Simulation summary

r²SCAN predicts that AuZn7 (space group Fm-3m) has a 450 nm reflectance of 84 %, a 550 nm reflectance of 89 %, a 633 nm reflectance of 91 % and a 650 nm reflectance of 91 %.
r2SCAN+rVV10 predicts that NiBi2 (space group Pnma) has a 450 nm reflectance of 58 %, a 550 nm reflectance of 60 %, a 633 nm reflectance of 62 % and a 650 nm reflectance of 62 %.